Crystal & Symmetry & System & Functional & Remark & Result \\
\hline
MgLa2Si2 & P4/mbm & neutral Mg-site vacancy (VMg), periodic cell with 30 atoms & AM05 & - & density of states N(E) averaged over approximately E_F ± 0.4 eV 0.539 states/eV per atom \\
W2ReS6 & Cm & atomically thin sheet, layer count 1 & DFT-LDA & - & density of states N(E) averaged over approximately E_F ± 0.2 eV 0.549 states/eV per atom \\
CaHgO2 & P63/mmc & (11-20) surface, 8.9 Å film & hybrid DFT (HSE06) & - & electron affinity (EA) 1.87 eV \\
Zr2Mo3Ge4 & P21/c & - & DFT (PBEsol) & - & lowest optical phonon frequency at Γ (imaginary shown as negative) 80.62 cm⁻¹ \\
Ni2AuSn4 & R-3m & In incorporated on the Au sublattice (InAu), 1 of 4 replaced & DFT (r2SCAN) & - & density of states N(E) averaged over approximately E_F ± 0.4 eV 0.372 states/eV per atom \\
Ba2NiCu & R3m & neutral Cu-site vacancy (VCu), 28-site supercell, all Δμ = 0 relative to the elemental phases & hybrid DFT (HSE06) & doubtful: it includes the strain energy of another functional's geometry & formation energy 0.44 eV \\
pyrite-type GeN2 & Pa-3 & - & hybrid DFT (HSE06) & - & computed maximum bandgap in the neighbourhood of the Fermi energy 3.853 eV; computed electronic gap between occupied and empty levels 3.853 eV \\
Ta3Pt4 & I4/mmm & - & PET-OMAD-S (machine-learned potential) & - & formation energy -0.68 eV atom⁻¹ \\